First-principles data

orthorhombic Nb10Se3O (Amm2) / r2SCAN+rVV10 / theoretical E_gap: 0.0 eV
monoclinic Ge2Si5C (Cm), boron-for-silicon substitution (site 4 of 5), 1 out of 30 / BEEF-vdW / density of states within about 0.4 eV of the Fermi energy: 0.103 states/eV per atom
monoclinic ordered In0.25Ga0.25Al0.5N (C2/m), neutral gallium-on-indium antisite, 32 atoms per supercell, pure elements as reference / optB88-vdW (remark: doubtful: it includes the strain energy of another functional's geometry) / E_form: -1.3 eV
Cu2Hg4Al2TeSe7 (Pm) / PET-OMat-S (machine-learned potential) / arithmetic mean of the Voigt and Reuss shear moduli: 18.42 GPa / Young's modulus (Voigt–Reuss–Hill average): 49.03 GPa / highest Γ-point phonon frequency of the simulation cell: 333.0 cm^-1 / E_mix (ref. CuHg2AlTe4 and CuHg2AlSe4, both Pmn21): 7.026 meV per atom / Hill-averaged Poisson ratio: 0.331 / longitudinal sound velocity v_l (polycrystalline): 3.369 km/s
tetragonal SrCuCrAs2 (I-4m2) / GGA-PBEsol / elastic stiffness c13: 50.31 GPa / elastic stiffness c33: 71.97 GPa / elastic stiffness c44: 28.65 GPa / max. atomic spin moment m_s: 2.738 μ_B / Hill-averaged Poisson ratio: 0.307 / longitudinal sound velocity v_l (polycrystalline): 4.102 km/s
tetragonal Ba4SbTe2Br (I4/mmm), neutral antimony monovacancy, 40-atom host supercell / GGA-PBEsol / theoretical width of the largest electronic gap close to E_F: 0.734 eV / theoretical highest occupied to lowest unoccupied eigenvalue gap: 0.000 eV
RhCu3 (I4/mmm), (100) surface, 5.5 Å film / r²SCAN / workfunction: 4.8 eV
tetragonal HfZr12Al3 (P4/mmm), neutral zirconium monovacancy (site 1 of 5), 32 atoms per supercell, pure elements as reference / MACE-MPA-0 (machine-learned potential) / E_form: 2.6 eV
tetragonal Pt3Al (P4/mbm), silver-for-aluminum substitution, 1 out of 8 / GGA-PBEsol (remark: doubtful) / substitution energy E_sub: 3.4 eV
tetragonal Rh3Pd (I4/mmm) / r²SCAN / length of lattice vector a: 3.827 Å / c-axis length: 7.672 Å / calculated density: 12.27 g/cm^3 / avg. NN distance r_NN: 2.706 Å / minimum interatomic distance: 2.706 Å
cubic TaRhCuGa (F-43m), (1 1 0) slab, d_slab = 6.5 Å / optB88-vdW / theoretical E_gap: 0.0 eV
orthorhombic Rb2SnAs2 (Ibam) / B1WC / theoretical width of the largest electronic gap close to E_F: 1.666 eV / theoretical highest occupied to lowest unoccupied eigenvalue gap: 1.666 eV